Simulation summary

PET-OMat-S (machine-learned potential) run on AlB3N2P2, sheet, -1.5% biaxial strain in its plane finished: E_strained − E_unstrained = 6.417 meV per atom, avg. in-plane σ_2D (tension > 0) = -3.505 N/m
PET-OMat-S+D3(BJ) (machine-learned potential) run on MgZn3O4 (P3m1, No. 156), (0001) biaxial strain, ε = -2.4% finished: E_strained − E_unstrained = 9.460 meV per atom, avg. in-plane stress (+ = tension) = -5.287 GPa
BLYP+D3(BJ) run on ferroelectric sodium nitrite, uniaxial [001] strain of -1.6% finished: E_strained − E_unstrained = 0.864 meV per atom, uniaxial normal stress (compression negative) = -1.414 GPa
GGA-PBE run on YScNb2O8 (P1, No. 1), uniaxial [010] strain of -1% finished: E_strained − E_unstrained = 0.757 meV per atom, uniaxial normal stress (compression negative) = -1.958 GPa
SevenNet-0 (machine-learned potential) run on FeSn2 (Fmmm), +1% uniaxial strain along [001] finished: E_strained − E_unstrained = 0.489 meV per atom, uniaxial normal stress (compression negative) = 0.864 GPa
GGA-PBEsol run on Co3Ni3Cu2 (Pmm2, No. 25), (100) plane strained biaxially by +2%, remaining dimensions unchanged (remark: doubtful) finished: E_strained − E_unstrained = 12.26 meV per atom
MACE-MPA-0+D3(BJ) (machine-learned potential) run on Al2AsSb (R3m, No. 160), (10-10) biaxial strain, ε = +2.4% finished: E_strained − E_unstrained = 10.36 meV per atom, avg. in-plane stress (+ = tension) = 2.644 GPa
PET-OMat-S+D3(BJ) (machine-learned potential) run on Bi3SbSeTe5 (Cm), +2% biaxial strain in the (100) plane, other dimensions held finished: E_strained − E_unstrained = 6.611 meV per atom, avg. in-plane stress (+ = tension) = 1.573 GPa
CHGNet 0.3.0 (machine-learned potential) run on MoWO6 (P4mm), +2.4% biaxial strain in the (110) plane (remark: doubtful: the cells may differ in a second way, such as a distortion that only some of them made, so their differences needn't come from the stated change) finished: E_strained − E_unstrained = 17.11 meV per atom
GGA-PBE run on W2MoSi4Ge2 (C2, No. 5), (001) biaxial strain, ε = -3.6% finished: E_strained − E_unstrained = 47.46 meV per atom, avg. in-plane stress (+ = tension) = -15.98 GPa
PET-OMAD-S (machine-learned potential) run on ZrNb7N8 (C2/m), +1% biaxial strain in the (010) plane finished: E_strained − E_unstrained = 3.171 meV per atom, avg. in-plane stress (+ = tension) = 4.464 GPa
LDA run on GeSi7 (P-43m), -1.5% biaxial strain in the (001) plane finished: E_strained − E_unstrained = 4.748 meV per atom, avg. in-plane stress (+ = tension) = -2.609 GPa
revPBE run on cubic CsO4Cl, (111) plane strained biaxially by +3.6%, remaining dimensions unchanged finished: E_strained − E_unstrained = 3.655 meV per atom, avg. in-plane stress (+ = tension) = 0.668 GPa
PET-OMat-S (machine-learned potential) run on PtZrTiS6, sheet, +0.75% biaxial strain in its plane finished: E_strained − E_unstrained = 0.903 meV per atom, avg. in-plane σ_2D (tension > 0) = 0.531 N/m
SevenNet-l3i5 (machine-learned potential) run on NaLaHf2O6 (I-42m, No. 121), uniaxial [001] strain of +2% finished: E_strained − E_unstrained = 4.570 meV per atom, uniaxial normal stress (compression negative) = 5.249 GPa
PBE+D3(BJ) run on BiSb3Se4Te2 (Pm, No. 6), (001) biaxial strain, ε = -3% finished: E_strained − E_unstrained = 13.90 meV per atom, avg. in-plane stress (+ = tension) = -2.618 GPa
PET-OMat-S (machine-learned potential) run on HfTaNb2N4 (C2/m, No. 12), uniaxial [100] strain of +1% finished: E_strained − E_unstrained = 0.757 meV per atom, uniaxial normal stress (compression negative) = 2.163 GPa
PET-OMAD-S (machine-learned potential) run on Au5Ag (P2/m, No. 10), (001) plane strained biaxially by +2.4%, remaining dimensions unchanged finished: E_strained − E_unstrained = 18.29 meV per atom, avg. in-plane stress (+ = tension) = 6.779 GPa
LDA run on Ba2ZrTiO6 (Fm-3m, No. 225), +3% [001] uniaxial strain, lateral dimensions fixed finished: E_strained − E_unstrained = 10.95 meV per atom, uniaxial normal stress (compression negative) = 8.866 GPa
rev-vdW-DF2 run on SnGe3Se2Te2 (Pm, No. 6), (001) biaxial strain, ε = -0.5% finished: E_strained − E_unstrained = 0.391 meV per atom, avg. in-plane stress (+ = tension) = -0.413 GPa
MACE-MPA-0 (machine-learned potential) run on SnSi2Ge3 (Imm2), +2.4% biaxial strain in the (001) plane finished: E_strained − E_unstrained = 7.350 meV per atom, avg. in-plane stress (+ = tension) = 2.000 GPa
GGA-PBEsol run on SiGe (Pmma, No. 51), uniaxial [001] strain of -2.4% finished: E_strained − E_unstrained = 4.036 meV per atom, uniaxial normal stress (compression negative) = -2.427 GPa
GGA-PBEsol run on Pb2SeTe (R-3m), +2% biaxial strain in the (0001) plane, other dimensions held finished: E_strained − E_unstrained = 7.930 meV per atom, avg. in-plane stress (+ = tension) = 2.003 GPa
r²SCAN run on Li2AgSb (Cmcm, No. 63), (001) biaxial strain, ε = +0.8% finished: E_strained − E_unstrained = 0.487 meV per atom, avg. in-plane stress (+ = tension) = 0.463 GPa
GGA-PBE run on Mg2Cd4ZnHgTe8 (Imm2), +2% biaxial strain in the (001) plane finished: E_strained − E_unstrained = 3.250 meV per atom, avg. in-plane stress (+ = tension) = 0.735 GPa
MACE-MPA-0 (machine-learned potential) run on C14 HfAl2 (P63/mmc, No. 194), (0001) biaxial strain, ε = +2% finished: E_strained − E_unstrained = 11.73 meV per atom, avg. in-plane stress (+ = tension) = 5.177 GPa
EAM (force field) run on Ti2W2Cu (Cm, No. 8), uniaxial [010] strain of +2% (remark: doubtful: it relaxed to a cell whose proportions differ from the given one's by over 8%) finished: E_strained − E_unstrained = 3.390 meV per atom, uniaxial normal stress (compression negative) = 3.443 GPa
GGA-PBEsol run on Hf3Ti3N4O6 (Cm, No. 8), (001) biaxial strain, ε = +2.4% finished: E_strained − E_unstrained = 17.36 meV per atom, avg. in-plane stress (+ = tension) = 9.152 GPa
GGA-PBE run on ZnSnPAs (I212121), +1% biaxial strain in the (001) plane finished: E_strained − E_unstrained = 1.326 meV per atom, avg. in-plane stress (+ = tension) = 0.890 GPa
PET-OMat-S (machine-learned potential) run on Zr2MoRu3Si3 (Amm2, No. 38), uniaxial [100] strain of +1% finished: E_strained − E_unstrained = 0.756 meV per atom, uniaxial normal stress (compression negative) = 1.542 GPa
GGA-PBEsol run on CaSrNF (R3m, No. 160), (0001) plane strained biaxially by +1%, remaining dimensions unchanged finished: E_strained − E_unstrained = 1.490 meV per atom, avg. in-plane stress (+ = tension) = 1.697 GPa
GGA-PBEsol run on InAl2As3 (P3m1), -3% biaxial strain in the (0001) plane finished: E_strained − E_unstrained = 20.91 meV per atom, avg. in-plane stress (+ = tension) = -4.637 GPa